Simulation summary

Within r2SCAN, the (11-20) Ta5Ge3B surface (No. 193) is found to have a workfunction of 4.5 eV.
TaNb2B2 (P4/mbm) was studied in Ziman's formula (on r²SCAN's electron-phonon coupling, with PBEsol's spin-orbit correction), where its d ln ρe-ph/dT at T = 300 K (r2SCAN, SOC-corrected where applicable) equals 0.433 % per K.
YZr3N4 (No. 221) was studied in linear response in r²SCAN, where its electron-phonon coupling constant equals 0.70.
NaDyO2 (No. 141) was studied in HSE06 (remark: 4f levels left out), where its calculated band gap Eg equals 5.7 eV.
Within HSE06, antimony telluride (No. 12) is found to have a calculated band gap Eg of 0.6 eV. Experiment gives Sb2Te3 (phase not stated) a band gap of 0.3 eV (approximate value, p-type).
Within AMSET without the carriers' screening of phonons (r²SCAN's bands fitted to HSE06's, with spin-orbit coupling), Ag2In2TeS3 (No. 5) is found to have a μe (AMSET, 600 K) of 146 cm² V⁻¹ s⁻¹, an AMSET-calculated power factor (PF) at 600 K, maximised over electron concentration of 4.8 μW/(cm K²), a thermoelectric power from AMSET for 10¹⁹ electrons/cm³ at 600 K of -164 μV/K, a maximum n-type thermoelectric figure of merit at 600 K for an assumed κL of 0.24, an AMSET-calculated n-type mobility at 600 K along the axis with the second-highest mobility of 150 cm² V⁻¹ s⁻¹ and a Fröhlich scattering rate for electrons in the pristine material at 600 K of 66.7 per ps.
Within perturbation theory (r²SCAN), kyawthuite (bismuth antimonate) is found to have a clamped-ion permittivity ε∞ used for AMSET transport calculations of 5.0.
rubidium hexachlorotechnetate(IV) (No. 225) was studied in r²SCAN+rVV10, where its density equals 3.33 g/cm3, its formation energy ΔEcp relative to the most competing phases equals -160 meV atom⁻¹ and its cohesive energy Ec equals 3.55 eV per atom.
Ti2VO4 (No. 65) (temperature: 300) was studied in HSE06, where its HSE06-BTE ratio of four-phonon to total scattering for heat-conducting modes at T = 300 K equals 5.0 % and its Λ50 at 300 K (phonon BTE, HSE06) equals 54.0 nm.
Within r2SCAN, the (111) Cu3TiTe4 surface (No. 215) is found to have a specific surface energy of 0.5 J m-2.
Within r2SCAN, lanthanum borogermanate (No. 144) is found to have a magnetic moment per atom of 0.0 μ_B/atom.
Within perturbation theory (r²SCAN), Ca3PbSe4 (No. 47) is found to have a clamped-ion permittivity ε∞ used for AMSET transport calculations of 6.8.
Within r²SCAN, from the Fermi surface, Y3InN (Pm-3m) is found to have a direction-averaged plasma frequency of 3.13 eV.
the (010) DyNi4Si surface (No. 65) (treated as non-magnetic) was studied in r2SCAN, where its specific surface energy equals 2.0 J m-2.
Within AMSET without the carriers' screening of phonons (r²SCAN's bands fitted to HSE06's, with spin-orbit coupling), Be5Te3Se2 (No. 5) (temperature: 600, bands: hse06, carriers: holes, doping: 19) is found to have a S (AMSET, p = 10¹⁹ cm⁻³, T = 600 K) of 362 μV/K, a maximum p-type power factor at 600 K from AMSET of 18.4 μW/(cm K²), an AMSET best-axis power factor S²σ at optimal hole doping at 600 K of 19.6 μW/(cm K²), an AMSET peak σS² along the most favorable axis divided by σS² along the least favorable axis at equal p-type doping and 600 K of 1.1 and a maximum p-type thermoelectric figure of merit at 600 K (assumed κL) of 0.69.
Within r²SCAN+rVV10, the (221) HfZn surface (No. 221) is found to have a workfunction of 4.1 eV.
Hf2Ta2C3 (No. 166) was studied in LDA, where its density equals 14.27 g/cm3, its formation energy ΔEcp relative to the most competing phases equals -1 meV atom⁻¹ and its DOS(EF) equals 0.22 per eV per atom.
Within HSE06, Ag2HgGeTe3S (Cm) is found to have a magnetic moment per atom of 0.0 μ_B/atom.
CuGaGeS4 (No. 82) was studied in r²SCAN+rVV10, where its enthalpy of formation equals -0.6 eV per atom.
Within r²SCAN+U, LaBi4Fe5O15 (No. 1) is found to have a calculated band gap Eg of 2.5 eV.
Within r2SCAN, Ni2SbTe (P-6m2) is found to have a bulk elastic modulus of 114 GPa.
SrSbO2Cl (No. 63) was studied in r²SCAN+rVV10, where its magnetic moment per atom equals 0.0 μ_B/atom.
Y3C2 (No. 164) was studied in r²SCAN+rVV10, where its modulus of rigidity (G) equals 30 GPa and its E equals 77 GPa.
the (21-31) Nd3Ga3Al2SnO14 surface (No. 150) was studied in r2SCAN, where its specific surface energy equals 1.4 J m-2.